Simulation summary

compound; symmetry; case; theory; remark; result
SnGeHf2O6; -; 2D sheet, +1% biaxial strain in its plane; SCAN; -; mh* (harmonic average over directions) 1.351 m_0
MgZnO2; R-3m; +2.4% biaxial strain in the (0001) plane; PBE+D3; doubtful; wavenumber of the lowest-lying optical phonon at the Brillouin zone centre (negative if imaginary) 163.8 1/cm
Co3Ni3Sn4S4; Cm, monoclinic; -; LDA; -; mean density of states in a window of roughly ±0.4 eV centred on EF 0.642 states/eV per atom
YGaAl2N4; P3m1; -; PET-OMat-S (machine-learned potential); -; formation energy from the elements -1.08 eV per atom
RbLiF2; C2/c, monoclinic; +2% uniaxial strain along [100], other dimensions held; PET-MAD-S 1.6 (machine-learned potential); -; "E_strained − E_unstrained 1.315 meV/atom; uniaxial stress σ (positive in tension) 1.319 GPa"
CdGe2SnO5; P3m1; -; rev-vdW-DF2; -; formation energy from the elements -1.09 eV per atom
Ge2As2Te5; P-3m1, trigonal; +1.2% biaxial strain in the (0001) plane; LDA; -; "E_strained − E_unstrained 2.193 meV/atom; average in-plane stress (tensile positive) 1.154 GPa"
C36 TaCo2; P63/mmc; -; GGA-PBEsol; -; formation energy from the elements -0.26 eV per atom